{"compound": "monoclinic HfTi5N6 (1 0 0)", "space_group": "#12", "system": "13.5 Å thin film", "method": "LDA", "density of states within about 0.2 eV of the Fermi energy [states/eV per atom]": 0.398}
{"compound": "β-Ga2O3", "space_group": "C2/m", "system": "(100) surface, 11.8 Å film", "method": "LDA", "surface energy [J m⁻²]": 0.74}
{"compound": "B19 TiPd (1 1 0)", "system": "9.6 Å thin film", "method": "PBE", "WF [eV]": 4.10}
{"compound": "tetragonal ordered Sc0.25Ga0.5Al0.25N", "space_group": "#111", "method": "PBE0", "calculated maximum bandgap in the neighbourhood of the Fermi energy [eV]": 4.605, "calculated HOMO-LUMO gap [eV]": 4.605}
{"compound": "LiSbTe2", "space_group": "R-3m", "method": "PBEsol", "a-axis lattice constant [Å]": 4.274, "c [Å]": 20.76, "density [g/cm^3]": 5.825, "mean nearest-neighbour (NN) spacing [Å]": 2.994, "shortest interatomic distance d_min [Å]": 2.973}
{"compound": "Ta5NbN6", "space_group": "Pmm2", "method": "PBEsol", "density of states within about 0.4 eV of the Fermi energy [states/eV per atom]": 0.086}
{"compound": "orthorhombic ZrGaH3 (0 0 1)", "space_group": "#63", "system": "10.9 Å thin film", "method": "PBEsol", "calculated band gap [eV]": 0.00}
{"compound": "monoclinic ordered Ta0.5Nb0.5P2", "space_group": "#8", "method": "PBEsol", "polycrystalline shear modulus in the Voigt-Reuss-Hill approximation [GPa]": 114.8, "VRH-averaged elastic modulus E [GPa]": 281.6, "Poisson's ratio (Hill)": 0.227, "polycrystalline longitudinal sound velocity [km/s]": 6.781, "transverse elastic wave velocity in the polycrystal [km/s]": 4.032, "Debye temperature derived from elastic moduli [K]": 532.1}
{"compound": "trigonal CGeSi6", "space_group": "#156", "system": "substitutional As on the Ge site, 1/4 substitution", "method": "GFN1-xTB (tight binding)", "density of states within about 0.4 eV of the Fermi energy [states/eV per atom]": 0.144}
{"compound": "triclinic Ti2AlN3", "space_group": "#2", "system": "neutral N vacancy (site 3 of 4), pure-element reservoirs, 36-atom supercell", "method": "PBE", "defect formation energy [eV]": 2.71}
{"compound": "orthorhombic MoMn (1 0 0)", "space_group": "#65", "system": "10.9 Å thin film", "method": "PBEsol", "WF [eV]": 3.37}
{"compound": "fluorite-type NiSi2 (1 1 1)", "system": "12.6 Å thin film", "method": "LDA", "WF [eV]": 4.75, "experimental value": "NiSi2 (Fm-3m): work function = 5.03 eV"}
{"compound": "monoclinic HfGeO4", "space_group": "#15", "system": "substitutional Sb on the Hf site, 1/4 substitution", "method": "PBE", "remark": "doubtful: the moment doesn't fit the electron count, so bands are partly filled on this k-mesh", "net spin magnetic moment per cell [Bohr magnetons]": 0.579, "maximum site-projected spin moment [Bohr magnetons]": 0.102}
{"compound": "Rh2O3", "space_group": "R-3c", "system": "(0001) surface, 6.9 Å film", "method": "optB88-vdW", "surface energy [J m⁻²]": 1.63}
{"compound": "rhombohedral ZnTiSb2", "space_group": "#160", "system": "free-standing 2D crystal, layer number N = 1", "method": "optB88-vdW", "remark": "doubtful: it includes the strain energy of another functional's geometry", "ΔEf [eV/atom]": 0.06}
{"compound": "monoclinic Y3Sc2InN6", "space_group": "#6", "method": "PBEsol", "a-axis lattice constant [Å]": 5.763, "length of lattice vector b [Å]": 3.329, "c [Å]": 8.138}
{"compound": "monoclinic Nb2Mo3", "space_group": "#12", "method": "rev-vdW-DF2", "density of states within about 0.2 eV of the Fermi energy [states/eV per atom]": 0.552}
{"compound": "trigonal ordered Cd0.5Hg0.5S0.5Te0.5 (11-20)", "space_group": "#156", "system": "6.7 Å thin film", "method": "r²SCAN+D4", "E_vac − E_CBM [eV]": 4.23}
{"compound": "orthorhombic LaSO (1 1 0)", "space_group": "#64", "system": "10.7 Å thin film", "method": "LDA", "E_vac − E_CBM [eV]": 1.94}
{"compound": "TaAl", "space_group": "P4/mmm", "method": "SevenNet-l3i5 (machine-learned potential)", "volume [Å³/atom]": 16.8}
{"compound": "orthorhombic TiTaNbC3", "space_group": "#44", "system": "neutral C vacancy (site 2 of 3), pure-element reservoirs, 30-atom supercell", "method": "PBE", "remark": "doubtful: it includes the strain energy of another functional's geometry", "defect formation energy [eV]": 0.51}
{"compound": "L12 AuCu3", "space_group": "#221", "method": "PBEsol+D3", "density of states within about 0.2 eV of the Fermi energy [states/eV per atom]": 0.291, "avg. Fermi velocity vF [10⁵ m/s]": 8.527}
{"compound": "trigonal NiTeSe (11-20)", "space_group": "#156", "system": "5.6 Å thin film", "method": "PBEsol", "density of states within about 0.2 eV of the Fermi energy [states/eV per atom]": 0.738}
{"compound": "pyrite-type IrS2", "system": "substitutional Ru on the Ir site, 1/8 substitution", "method": "PBEsol", "substitutional energy [eV]": -0.76}